Relaxed structures from a DFT study of interstitial Li at the C core of the basal 90° Shockley partial in SiC (P63mc)

They can include metastable forms and reference structures, such as a clean host or a free molecule. Learned potentials proposed many of the starting structures, and made any amorphous part.

The defect in the dipole's cell (C448LiSi448, net moment 1 μB), relaxed in r2SCAN:
897
Lattice="19.5527 -20.1928 -1.5565 17.7566 20.1928 1.5522 0 0 12.3107" pbc="T T T"
Si 8.963 -2.393 -0.174
C 8.885 -5.512 -0.057
C 17.574 -17.965 -0.009
Si 19.364 -17.342 -0.003
C 19.451 -15.449 -0.005
Si 15.937 -14.794 -0.007
Si 21.24 -14.825 -0.005
C 15.968 -12.903 -0.008
C 21.281 -12.922 -0.008
Si 14.204 -12.272 -0.009
Si 19.509 -12.288 -0.008
Si 24.851 -12.313 -0.015
C 14.202 -10.398 -0.01
C 19.518 -10.396 -0.009
C 24.863 -10.402 -0.011
Si 12.427 -9.786 -0.01
Si 17.74 -9.764 -0.01
Si 23.082 -9.758 -0.009
Si 28.43 -9.764 -0.013
C 12.408 -7.91 -0.015
C 17.719 -7.872 -0.011
C 23.074 -7.847 -0.008
C 28.439 -7.835 -0.006
Si 8.88 -7.36 -0.03
Si 14.169 -7.279 -0.011
Si 19.489 -7.242 -0.01
Si 24.856 -7.201 -0.007
Si 30.231 -7.208 -0.014
C 14.127 -5.401 -0.01
C 19.438 -5.352 -0.011
C 24.828 -5.289 -0.002
C 30.256 -5.291 -0.018
Si 10.638 -4.887 -0.016
Si 5.393 -4.82 -0.014
Si 15.874 -4.746 -0.009
Si 21.203 -4.708 -0.01
Si 32.076 -4.691 -0.008
Si 26.617 -4.621 0.033
C 10.645 -3.054 -0.009
C 5.466 -2.933 -0.011
C 15.777 -2.855 -0.006
C 21.093 -2.813 -0.015
C 32.157 -2.785 -0.013
Si 3.768 -2.242 0.018
Si 13.993 -2.249 -0.006
Si 19.276 -2.198 -0.013
Si 24.644 -2.118 0.012
Si 30.37 -2.109 -0.026
C 13.801 -0.361 0.01
C 19.08 -0.313 -0.016
C 35.998 -0.305 -0.002
C 26.564 -2.686 0.093
C 4.035 -0.349 0.084
Si 5.912 0.243 0.141
Si 12.003 0.233 0.05
Si 27.171 0.537 0.372
Si 9.396 0.222 1.185
C 8.032 -3.057 1.35
Si 25.082 0.534 1.404
C 8.971 2.093 1.427
C 20.225 -17.982 1.539
Si 22.033 -17.364 1.544
C 22.116 -15.468 1.536
C 16.803 -15.432 1.531
Si 23.916 -14.854 1.529
Si 18.581 -14.808 1.532
C 13.324 -12.88 1.531
C 18.62 -12.912 1.531
C 23.951 -12.942 1.527
Si 16.854 -12.28 1.53
Si 22.176 -12.297 1.53
C 11.547 -10.407 1.53
C 16.857 -10.397 1.529
C 22.189 -10.397 1.53
C 27.538 -10.413 1.526
Si 9.771 -9.807 1.528
Si 15.082 -9.774 1.529
Si 20.406 -9.763 1.53
Si 25.758 -9.758 1.528
C 9.762 -7.941 1.518
C 15.061 -7.891 1.526
C 20.39 -7.863 1.53
C 25.76 -7.835 1.531
Si 11.525 -7.318 1.531
Si 16.824 -7.256 1.528
Si 22.166 -7.228 1.53
Si 27.546 -7.191 1.537
C 6.24 -5.469 1.522
C 11.503 -5.452 1.536
C 16.775 -5.371 1.527
C 22.119 -5.333 1.531
C 27.554 -5.271 1.549
Si 8.01 -4.902 1.456
Si 13.242 -4.784 1.53
Si 18.53 -4.727 1.528
Si 23.892 -4.678 1.534
Si 29.381 -4.658 1.535
C 2.869 -2.877 1.547
C 13.171 -2.892 1.539
C 18.425 -2.835 1.527
C 23.779 -2.784 1.535
C 29.451 -2.761 1.536
Si 6.34 -2.367 1.529
Si 11.403 -2.313 1.513
Si 16.629 -2.216 1.529
Si 21.944 -2.177 1.531
Si 33.109 -2.174 1.531
C 16.448 -0.329 1.527
C 21.702 -0.294 1.528
C 33.353 -0.281 1.505
Si 14.655 0.296 1.533
Si 19.906 0.327 1.534
Si 35.153 0.336 1.529
Si 29.923 0.394 1.527
C 14.408 2.187 1.531
C 19.732 2.22 1.537
Si 10.773 2.76 1.512
Si 16.173 2.83 1.534
Si 21.474 2.864 1.538
Si 31.855 2.895 1.548
C 5.244 4.697 1.542
C 10.691 4.66 1.528
C 16.078 4.719 1.538
C 21.4 4.749 1.545
C 31.919 4.781 1.547
Si 7.054 5.303 1.517
Si 12.475 5.319 1.536
Si 17.846 5.358 1.54
C 7.075 7.225 1.532
C 12.444 7.227 1.54
C 17.801 7.252 1.543
C 23.119 7.281 1.55
C 28.426 7.324 1.546
Si 10.653 7.851 1.539
Si 16.015 7.872 1.542
Si 21.342 7.885 1.546
C 10.655 9.77 1.544
C 16.005 9.765 1.545
C 21.326 9.762 1.545
C 26.642 9.776 1.543
Si 14.226 10.401 1.545
Si 19.554 10.393 1.546
Si 24.864 10.38 1.544
C 24.861 12.246 1.541
C 14.246 12.307 1.549
C 19.565 12.284 1.548
Si 16.034 12.927 1.55
Si 21.339 12.893 1.547
C 21.376 14.775 1.549
Si 27.659 -2.094 1.609
C 11.193 -0.4 1.592
C 1.323 -0.319 1.554
Si 3.124 0.302 1.57
C 3.343 2.193 1.557
C 30.081 2.288 1.561
C 24.913 2.386 1.552
Si 5.173 2.798 1.553
Si 26.663 2.991 1.604
C 26.666 4.847 1.576
Si 23.149 5.403 1.552
Si 28.426 5.459 1.551
Si 26.65 7.915 1.552
C 16.087 14.822 1.553
Si 17.881 15.447 1.554
C 17.99 17.343 1.561
Si 16.244 17.993 1.557
C 28.154 -0.24 1.74
C 6.741 -0.533 1.775
C 8.268 -0.557 2.494
Si 8.718 -2.468 2.914
C 8.868 -5.476 3.029
Si 24.685 -2.122 3.045
C 24.415 -0.239 3.001
C 30.816 -0.25 3.018
Si 22.56 0.358 3.047
Si 7.938 2.706 2.988
C 7.954 4.631 3.034
C 17.569 -17.965 3.071
Si 19.361 -17.342 3.075
C 19.449 -15.449 3.072
Si 15.947 -14.78 3.071
Si 21.238 -14.824 3.072
C 15.974 -12.895 3.07
C 21.279 -12.922 3.069
Si 14.206 -12.274 3.071
Si 19.508 -12.288 3.07
Si 24.853 -12.316 3.063
C 14.204 -10.4 3.069
C 19.518 -10.396 3.069
C 24.865 -10.403 3.067
Si 12.429 -9.789 3.068
Si 17.739 -9.766 3.069
Si 23.083 -9.759 3.068
Si 28.43 -9.764 3.067
C 12.415 -7.918 3.064
C 17.718 -7.874 3.068
C 23.075 -7.848 3.069
C 28.439 -7.834 3.076
Si 8.878 -7.34 3.052
Si 14.173 -7.28 3.064
Si 19.488 -7.243 3.069
Si 24.857 -7.203 3.07
Si 30.231 -7.209 3.078
C 14.135 -5.404 3.061
C 19.436 -5.353 3.069
C 24.831 -5.292 3.07
C 30.258 -5.292 3.087
Si 5.392 -4.828 3.072
Si 10.609 -4.818 3.057
Si 15.88 -4.746 3.067
Si 21.201 -4.71 3.069
Si 32.082 -4.699 3.078
Si 26.62 -4.623 3.077
C 5.47 -2.95 3.077
C 10.542 -2.907 3.054
C 15.79 -2.855 3.067
C 21.086 -2.818 3.069
C 32.177 -2.804 3.083
C 26.572 -2.691 3.08
Si 3.76 -2.253 3.084
Si 14.011 -2.243 3.072
Si 19.272 -2.2 3.07
Si 30.408 -2.113 3.073
C 3.937 -0.355 3.104
C 13.855 -0.354 3.068
C 19.063 -0.316 3.067
C 35.99 -0.303 3.08
Si 5.721 0.24 3.137
Si 0.491 0.32 3.1
Si 12.078 0.279 3.115
Si 17.269 0.312 3.075
Si 32.558 0.361 3.056
C 6.058 2.126 3.072
C 11.714 2.145 3.063
C 17.08 2.205 3.075
C 22.358 2.245 3.08
C 32.707 2.255 3.08
Si 13.489 2.811 3.076
Si 18.833 2.844 3.075
Si 24.074 2.929 3.102
Si 34.481 2.871 3.081
Si 29.276 3 3.096
C 13.393 4.698 3.075
C 18.746 4.731 3.079
C 24.033 4.8 3.102
C 29.299 4.852 3.086
Si 9.76 5.271 3.066
Si 15.169 5.344 3.079
Si 20.504 5.373 3.083
Si 25.784 5.445 3.11
Si 31.069 5.438 3.085
C 9.757 7.202 3.076
C 15.126 7.244 3.081
C 20.464 7.261 3.084
C 25.77 7.311 3.094
Si 7.977 7.858 3.073
Si 13.334 7.859 3.082
Si 18.684 7.878 3.083
Si 23.993 7.902 3.089
Si 29.309 7.921 3.085
C 13.33 9.765 3.085
C 18.669 9.764 3.084
C 23.98 9.768 3.084
Si 11.55 10.416 3.083
Si 16.895 10.398 3.085
Si 22.206 10.386 3.085
C 11.564 12.341 3.087
C 16.912 12.295 3.088
C 22.208 12.264 3.085
Si 13.361 12.949 3.087
Si 18.692 12.915 3.088
Si 23.981 12.858 3.079
C 13.405 14.849 3.089
C 18.742 14.804 3.092
Si 20.525 15.422 3.09
Si 15.214 15.465 3.092
C 15.319 17.364 3.094
Si 18.894 17.977 3.1
Li 10.099 -0.77 3.248
C 27.527 2.377 3.15
Si 27.875 0.564 3.445
Si 8.235 0.222 4.415
C 8.01 -3.03 4.524
Si 29.967 0.541 4.475
C 8.787 2.067 4.526
C 20.224 -17.98 4.613
Si 22.032 -17.362 4.618
C 22.116 -15.467 4.609
C 16.801 -15.434 4.61
Si 23.917 -14.854 4.604
Si 18.58 -14.809 4.612
C 13.321 -12.886 4.61
C 18.62 -12.913 4.609
C 23.951 -12.942 4.602
Si 16.854 -12.279 4.61
Si 22.176 -12.297 4.606
C 11.548 -10.406 4.606
C 16.857 -10.396 4.609
C 22.189 -10.397 4.607
C 27.537 -10.414 4.602
Si 9.771 -9.805 4.603
Si 15.082 -9.771 4.607
Si 20.407 -9.762 4.608
Si 25.759 -9.758 4.606
C 9.762 -7.94 4.59
C 15.06 -7.887 4.606
C 20.391 -7.861 4.608
C 25.758 -7.834 4.61
Si 11.523 -7.309 4.594
Si 16.823 -7.255 4.607
Si 22.169 -7.225 4.608
Si 27.541 -7.182 4.615
C 6.238 -5.472 4.606
C 11.502 -5.439 4.585
C 16.773 -5.37 4.608
C 22.126 -5.327 4.608
C 27.532 -5.247 4.627
Si 7.998 -4.884 4.573
Si 13.252 -4.79 4.6
Si 18.528 -4.727 4.608
Si 23.903 -4.671 4.607
Si 29.335 -4.607 4.612
C 2.877 -2.869 4.63
C 13.196 -2.92 4.598
C 18.42 -2.835 4.61
C 23.812 -2.768 4.599
C 29.334 -2.632 4.608
Si 6.331 -2.306 4.619
Si 11.443 -2.309 4.625
Si 16.623 -2.217 4.613
Si 21.954 -2.175 4.602
Si 33.121 -2.175 4.613
C 11.37 -0.477 4.622
C 1.346 -0.32 4.647
C 16.437 -0.33 4.62
C 21.702 -0.295 4.578
C 33.354 -0.283 4.611
Si 14.636 0.289 4.633
Si 19.903 0.327 4.598
Si 35.151 0.337 4.623
Si 25.122 0.385 4.6
C 3.361 2.183 4.642
C 14.41 2.184 4.615
C 19.726 2.219 4.614
C 24.96 2.284 4.633
C 30.14 2.391 4.624
Si 10.7 2.658 4.592
Si 5.197 2.774 4.638
Si 16.173 2.826 4.616
Si 21.467 2.864 4.616
Si 31.889 2.938 4.621
C 10.657 4.606 4.605
C 5.253 4.681 4.623
C 16.079 4.716 4.617
C 21.397 4.75 4.621
C 31.939 4.81 4.622
Si 7.062 5.287 4.596
Si 12.455 5.292 4.613
Si 17.846 5.357 4.619
Si 23.143 5.415 4.629
Si 28.426 5.449 4.634
C 7.078 7.216 4.608
C 12.435 7.213 4.617
C 17.801 7.252 4.621
C 23.115 7.289 4.627
C 28.425 7.318 4.626
Si 10.652 7.85 4.615
Si 16.016 7.871 4.621
Si 21.339 7.888 4.624
Si 26.651 7.915 4.63
C 10.655 9.769 4.62
C 16.005 9.765 4.623
C 21.324 9.764 4.624
C 26.642 9.776 4.621
Si 14.227 10.403 4.623
Si 19.553 10.394 4.624
Si 24.866 10.383 4.622
C 14.246 12.31 4.626
C 19.563 12.283 4.626
C 24.862 12.253 4.618
Si 16.034 12.928 4.627
Si 21.337 12.892 4.625
C 16.087 14.823 4.63
C 21.374 14.772 4.628
Si 17.882 15.448 4.632
C 17.992 17.347 4.639
Si 16.242 17.993 4.635
Si 27.38 -2.066 4.675
C 6.486 -0.409 4.671
Si 3.165 0.293 4.674
Si 26.67 2.973 4.677
C 26.663 4.834 4.652
C 26.896 -0.234 4.801
C 8.979 -0.582 5.838
Si 8.888 -2.396 6.031
C 17.574 -17.965 6.146
C 19.451 -15.449 6.15
Si 15.936 -14.793 6.148
Si 21.24 -14.825 6.149
C 15.967 -12.903 6.147
C 21.281 -12.923 6.146
Si 14.203 -12.271 6.147
Si 19.51 -12.288 6.147
Si 24.851 -12.313 6.14
C 14.201 -10.397 6.145
C 19.518 -10.396 6.146
C 24.863 -10.401 6.144
Si 12.426 -9.784 6.144
Si 17.74 -9.764 6.146
Si 23.082 -9.758 6.146
Si 28.431 -9.765 6.142
C 12.407 -7.908 6.138
C 17.719 -7.872 6.146
C 23.074 -7.847 6.147
C 28.439 -7.835 6.149
Si 8.88 -7.35 6.128
Si 14.169 -7.277 6.144
Si 19.489 -7.241 6.147
Si 24.856 -7.201 6.149
Si 30.231 -7.209 6.141
C 8.882 -5.499 6.105
C 14.128 -5.401 6.146
C 19.437 -5.352 6.147
C 30.256 -5.291 6.137
Si 10.632 -4.85 6.132
Si 5.395 -4.82 6.147
Si 15.873 -4.745 6.146
Si 21.202 -4.708 6.146
Si 32.076 -4.691 6.147
C 10.62 -2.999 6.129
C 21.091 -2.813 6.143
C 32.157 -2.785 6.143
Si 13.992 -2.242 6.15
Si 19.272 -2.198 6.148
Si 30.371 -2.109 6.13
C 24.238 -0.263 6.104
C 30.637 -0.217 6.082
Si 22.496 0.349 6.128
Si 32.491 0.371 6.128
C 11.691 2.126 6.139
Si 7.951 2.718 6.116
Si 13.469 2.791 6.147
C 7.957 4.64 6.135
Si 9.761 5.274 6.143
Si 7.977 7.857 6.15
Si 19.365 -17.343 6.152
C 24.828 -5.289 6.153
Si 26.617 -4.621 6.188
C 5.47 -2.933 6.156
C 15.778 -2.855 6.151
C 26.564 -2.686 6.248
Si 3.771 -2.242 6.18
Si 24.644 -2.118 6.168
C 4.029 -0.351 6.241
C 13.805 -0.357 6.178
C 19.07 -0.313 6.151
C 36.002 -0.305 6.155
Si 11.976 0.232 6.164
Si 0.489 0.321 6.174
Si 17.259 0.311 6.163
C 6.094 2.13 6.197
C 17.077 2.204 6.158
C 22.35 2.245 6.151
C 32.695 2.257 6.159
C 27.516 2.354 6.229
Si 18.832 2.841 6.156
Si 24.068 2.933 6.155
Si 29.268 2.948 6.178
Si 34.477 2.868 6.163
C 13.386 4.687 6.152
C 18.745 4.728 6.159
C 24.03 4.802 6.16
C 29.293 4.821 6.172
Si 15.163 5.338 6.154
Si 20.504 5.371 6.161
Si 25.783 5.443 6.183
Si 31.062 5.427 6.163
C 9.758 7.204 6.152
C 15.124 7.24 6.157
C 20.464 7.26 6.163
C 25.769 7.31 6.17
Si 13.334 7.857 6.156
Si 18.683 7.877 6.162
Si 23.993 7.902 6.166
Si 29.309 7.923 6.163
C 13.331 9.763 6.159
C 18.669 9.763 6.163
C 23.981 9.769 6.161
Si 11.553 10.411 6.16
Si 16.895 10.398 6.163
Si 22.207 10.386 6.162
C 11.57 12.329 6.165
C 16.912 12.296 6.166
C 22.208 12.264 6.163
Si 13.364 12.946 6.167
Si 18.692 12.916 6.166
Si 23.981 12.858 6.16
C 13.411 14.846 6.171
C 18.743 14.806 6.17
Si 20.528 15.426 6.171
Si 15.217 15.464 6.17
C 15.326 17.362 6.175
Si 18.9 17.977 6.182
Si 5.907 0.23 6.298
Si 27.171 0.537 6.527
Si 9.337 0.209 7.443
Si 8.013 -4.897 7.637
C 8.04 -3.067 7.568
Si 25.083 0.534 7.559
C 8.961 2.104 7.604
C 20.225 -17.981 7.695
Si 22.034 -17.364 7.699
C 22.116 -15.467 7.691
C 16.803 -15.431 7.686
Si 23.917 -14.854 7.684
Si 18.581 -14.808 7.687
C 13.324 -12.88 7.686
C 18.62 -12.912 7.686
C 23.951 -12.942 7.681
Si 16.854 -12.28 7.685
Si 22.176 -12.297 7.685
C 11.547 -10.407 7.684
C 16.857 -10.396 7.684
C 22.189 -10.396 7.685
C 27.537 -10.412 7.681
Si 9.771 -9.805 7.683
Si 15.082 -9.773 7.684
Si 20.406 -9.763 7.685
Si 25.758 -9.757 7.683
C 9.761 -7.941 7.672
C 15.06 -7.89 7.682
C 20.39 -7.863 7.685
C 25.76 -7.835 7.687
Si 11.523 -7.312 7.68
Si 16.822 -7.254 7.684
Si 22.166 -7.227 7.686
Si 27.546 -7.191 7.692
C 6.241 -5.469 7.683
C 11.498 -5.447 7.679
C 16.771 -5.369 7.685
C 22.119 -5.333 7.687
C 27.554 -5.271 7.704
Si 13.234 -4.775 7.68
Si 18.527 -4.726 7.685
Si 23.892 -4.678 7.69
Si 29.381 -4.658 7.69
C 2.873 -2.876 7.709
C 13.154 -2.885 7.685
C 18.416 -2.833 7.686
C 23.778 -2.784 7.691
C 29.451 -2.761 7.691
Si 6.355 -2.369 7.707
Si 11.376 -2.288 7.673
Si 16.614 -2.214 7.691
Si 21.943 -2.176 7.687
Si 33.11 -2.174 7.686
C 11.135 -0.407 7.715
C 1.33 -0.319 7.715
C 16.407 -0.329 7.708
C 21.702 -0.294 7.684
C 33.354 -0.281 7.66
Si 3.135 0.299 7.736
Si 14.582 0.286 7.725
Si 19.904 0.328 7.692
Si 35.154 0.336 7.684
Si 29.923 0.394 7.683
C 3.346 2.191 7.715
C 14.389 2.18 7.699
C 19.732 2.22 7.694
C 30.081 2.289 7.716
C 24.913 2.386 7.707
Si 5.177 2.79 7.711
Si 10.752 2.755 7.67
Si 16.159 2.822 7.695
Si 21.474 2.864 7.694
Si 31.855 2.895 7.703
C 5.246 4.692 7.698
C 10.689 4.658 7.686
C 16.071 4.713 7.695
C 21.399 4.749 7.701
C 26.666 4.847 7.731
C 31.919 4.781 7.702
Si 7.055 5.305 7.672
Si 12.47 5.314 7.691
Si 17.841 5.355 7.697
Si 23.149 5.403 7.708
Si 28.426 5.46 7.706
C 7.075 7.226 7.686
C 12.443 7.225 7.695
C 17.798 7.25 7.699
C 23.119 7.282 7.705
C 28.425 7.325 7.701
Si 10.653 7.85 7.693
Si 16.013 7.868 7.698
Si 21.341 7.885 7.702
Si 26.65 7.917 7.706
C 10.655 9.769 7.698
C 16.004 9.763 7.701
C 21.325 9.762 7.701
C 26.642 9.778 7.697
Si 14.226 10.4 7.701
Si 19.554 10.393 7.702
Si 24.865 10.382 7.7
C 14.246 12.306 7.705
C 19.565 12.284 7.704
C 24.862 12.25 7.696
Si 16.034 12.927 7.705
Si 21.339 12.894 7.703
C 16.088 14.822 7.709
C 21.377 14.776 7.706
Si 17.882 15.447 7.71
C 17.994 17.343 7.718
Si 16.247 17.993 7.713
Si 27.66 -2.094 7.765
Si 26.664 2.991 7.759
C 6.722 -0.536 7.949
C 28.154 -0.24 7.895
C 8.251 -0.538 8.712
Si 8.79 -2.365 9.086
Si 7.938 2.722 9.146
C 17.569 -17.964 9.226
Si 19.36 -17.341 9.23
C 19.448 -15.448 9.227
Si 15.947 -14.78 9.226
Si 21.237 -14.823 9.227
C 15.974 -12.895 9.225
C 21.279 -12.921 9.224
Si 14.206 -12.274 9.226
Si 19.508 -12.288 9.225
Si 24.852 -12.314 9.218
C 14.203 -10.4 9.224
C 19.517 -10.396 9.224
C 24.864 -10.402 9.222
Si 12.429 -9.789 9.221
Si 17.739 -9.765 9.224
Si 23.082 -9.758 9.224
Si 28.43 -9.763 9.222
C 12.413 -7.918 9.214
C 17.717 -7.873 9.223
C 23.075 -7.848 9.224
C 28.439 -7.834 9.232
Si 8.879 -7.346 9.21
Si 14.169 -7.278 9.218
Si 19.487 -7.242 9.224
Si 24.857 -7.202 9.225
Si 30.231 -7.208 9.233
C 8.873 -5.49 9.191
C 14.127 -5.4 9.216
C 19.435 -5.353 9.225
C 24.831 -5.292 9.225
C 30.258 -5.292 9.242
Si 5.396 -4.825 9.231
Si 10.609 -4.826 9.206
Si 15.871 -4.743 9.222
Si 21.2 -4.71 9.225
Si 32.082 -4.699 9.233
Si 26.62 -4.623 9.233
C 5.475 -2.949 9.248
C 10.563 -2.932 9.21
C 15.767 -2.85 9.226
C 21.084 -2.817 9.224
C 32.177 -2.804 9.238
C 26.572 -2.691 9.236
Si 3.768 -2.252 9.248
Si 13.974 -2.244 9.229
Si 19.268 -2.199 9.225
Si 24.686 -2.122 9.2
Si 30.408 -2.113 9.228
C 19.058 -0.315 9.223
C 35.99 -0.303 9.236
C 24.418 -0.239 9.155
C 30.815 -0.25 9.173
Si 17.259 0.312 9.232
Si 22.564 0.359 9.201
Si 32.558 0.361 9.211
C 6.062 2.127 9.238
C 11.666 2.122 9.238
C 17.078 2.205 9.23
C 22.36 2.246 9.234
C 32.707 2.255 9.235
Si 13.458 2.783 9.237
Si 18.832 2.844 9.23
Si 34.481 2.871 9.236
C 7.951 4.643 9.192
C 13.379 4.681 9.233
C 18.745 4.73 9.234
C 29.299 4.852 9.241
Si 9.758 5.277 9.22
Si 15.159 5.335 9.235
Si 20.503 5.373 9.238
Si 31.069 5.438 9.24
C 9.757 7.206 9.232
C 15.122 7.238 9.237
C 20.463 7.261 9.24
C 25.77 7.311 9.249
Si 7.976 7.86 9.228
Si 13.332 7.859 9.236
Si 18.683 7.877 9.238
Si 23.993 7.902 9.244
Si 29.309 7.922 9.24
C 13.329 9.765 9.24
C 18.669 9.763 9.24
C 23.981 9.769 9.239
Si 11.55 10.416 9.238
Si 16.895 10.397 9.24
Si 22.207 10.386 9.24
C 11.564 12.34 9.243
C 16.913 12.295 9.243
C 22.208 12.264 9.241
Si 13.361 12.949 9.242
Si 18.692 12.915 9.244
Si 23.981 12.86 9.236
C 13.405 14.849 9.244
C 18.743 14.805 9.248
Si 20.527 15.423 9.248
Si 15.214 15.465 9.247
C 15.32 17.364 9.249
C 3.955 -0.353 9.279
C 13.702 -0.363 9.28
Si 5.749 0.235 9.325
Si 11.821 0.223 9.312
Si 0.492 0.32 9.256
C 27.527 2.377 9.305
Si 24.075 2.929 9.257
Si 29.276 3 9.251
C 24.033 4.801 9.257
Si 25.784 5.445 9.264
Si 18.897 17.977 9.258
Si 27.875 0.564 9.6
Si 8.312 0.209 10.486
Si 29.967 0.541 10.631
C 9.764 -7.949 10.746
Si 11.524 -7.319 10.747
C 11.502 -5.454 10.739
Si 8.011 -4.875 10.722
C 8.043 -3.015 10.673
C 21.706 -0.294 10.73
Si 19.909 0.328 10.748
C 8.789 2.078 10.677
C 20.222 -17.979 10.768
Si 22.029 -17.359 10.773
C 22.114 -15.464 10.764
C 16.801 -15.434 10.765
Si 23.915 -14.85 10.759
Si 18.58 -14.809 10.767
C 13.322 -12.887 10.765
C 18.62 -12.913 10.765
C 23.95 -12.94 10.757
Si 16.854 -12.279 10.765
Si 22.175 -12.296 10.762
C 11.549 -10.407 10.761
C 16.857 -10.396 10.764
C 22.188 -10.396 10.762
C 27.536 -10.413 10.758
Si 9.772 -9.81 10.758
Si 15.081 -9.771 10.762
Si 20.407 -9.762 10.763
Si 25.758 -9.757 10.761
C 15.058 -7.887 10.759
C 20.392 -7.861 10.762
C 25.758 -7.833 10.765
Si 16.821 -7.254 10.761
Si 22.169 -7.225 10.763
Si 27.541 -7.182 10.771
C 6.248 -5.468 10.762
C 16.77 -5.369 10.761
C 22.126 -5.327 10.763
C 27.532 -5.247 10.783
Si 13.244 -4.793 10.757
Si 18.526 -4.726 10.763
Si 23.904 -4.671 10.762
Si 29.336 -4.607 10.767
C 2.873 -2.869 10.785
C 13.176 -2.912 10.763
C 18.414 -2.834 10.763
C 23.813 -2.768 10.754
C 29.334 -2.632 10.763
Si 11.407 -2.362 10.776
Si 6.359 -2.305 10.78
Si 16.614 -2.215 10.764
Si 21.956 -2.174 10.755
Si 33.12 -2.175 10.768
Si 27.38 -2.066 10.831
C 1.346 -0.319 10.804
C 16.417 -0.329 10.767
C 33.353 -0.283 10.766
Si 3.165 0.296 10.832
Si 14.605 0.289 10.776
Si 35.149 0.337 10.777
Si 25.123 0.385 10.755
C 3.36 2.187 10.799
C 14.407 2.182 10.768
C 19.729 2.22 10.766
C 24.961 2.284 10.788
C 30.139 2.391 10.78
Si 10.685 2.683 10.752
Si 5.195 2.78 10.794
Si 16.17 2.826 10.768
Si 21.469 2.865 10.77
Si 31.889 2.938 10.776
Si 26.67 2.973 10.833
C 10.655 4.618 10.765
C 5.252 4.685 10.779
C 16.076 4.715 10.772
C 21.397 4.75 10.776
C 26.664 4.834 10.807
C 31.939 4.81 10.777
Si 7.06 5.294 10.751
Si 12.454 5.295 10.769
Si 17.844 5.357 10.773
Si 23.143 5.416 10.783
Si 28.426 5.449 10.789
C 7.077 7.221 10.765
C 12.435 7.215 10.773
C 17.8 7.251 10.777
C 23.115 7.29 10.782
C 28.426 7.318 10.781
Si 10.651 7.852 10.771
Si 16.014 7.87 10.775
Si 21.339 7.888 10.779
Si 26.651 7.914 10.785
C 10.655 9.77 10.776
C 16.005 9.764 10.778
C 21.324 9.764 10.779
C 26.642 9.774 10.775
Si 14.227 10.403 10.777
Si 19.553 10.394 10.779
Si 24.866 10.381 10.777
C 14.246 12.31 10.781
C 19.564 12.283 10.782
C 24.862 12.251 10.774
Si 16.034 12.928 10.782
Si 21.338 12.893 10.781
C 16.087 14.823 10.785
C 21.376 14.773 10.785
Si 17.881 15.448 10.787
C 17.991 17.347 10.794
Si 16.242 17.993 10.79
C 6.568 -0.408 10.876
C 11.019 -0.532 10.984
C 26.896 -0.234 10.956
C 9.476 -0.557 11.688
C 30.637 -0.217 12.238
C 24.239 -0.263 12.259
Si 0.483 0.322 12.327
Si 17.275 0.313 12.299
Si 22.497 0.349 12.282
Si 32.49 0.371 12.284
C 11.698 2.123 12.289
C 17.083 2.206 12.306
C 22.35 2.245 12.305
C 32.695 2.257 12.314
Si 7.949 2.725 12.259
Si 13.479 2.798 12.298
Si 18.836 2.843 12.308
Si 24.069 2.933 12.31
Si 29.268 2.948 12.334
Si 34.477 2.868 12.318
C 7.956 4.644 12.289
C 13.386 4.69 12.307
C 18.747 4.73 12.312
C 24.03 4.802 12.315
C 29.293 4.821 12.327
Si 9.76 5.282 12.3
Si 15.165 5.34 12.309
Si 20.505 5.372 12.315
Si 25.784 5.443 12.338
Si 31.062 5.427 12.318
C 9.757 7.209 12.308
C 15.125 7.241 12.313
C 20.464 7.261 12.317
C 25.769 7.31 12.326
Si 7.976 7.86 12.306
Si 13.334 7.859 12.31
Si 18.684 7.877 12.316
Si 23.993 7.901 12.321
Si 29.31 7.922 12.318
C 13.331 9.764 12.315
C 18.669 9.764 12.317
C 23.981 9.767 12.316
Si 11.552 10.412 12.316
Si 16.895 10.398 12.317
Si 22.208 10.386 12.317
C 11.57 12.329 12.321
C 16.912 12.296 12.32
C 22.211 12.266 12.318
Si 13.364 12.946 12.322
Si 18.692 12.916 12.321
Si 23.985 12.86 12.314
C 13.411 14.846 12.326
C 18.742 14.806 12.325
Si 20.526 15.426 12.325
Si 15.217 15.464 12.325
C 15.325 17.362 12.329
Si 18.897 17.978 12.337
C 6.092 2.139 12.353
C 27.515 2.354 12.384
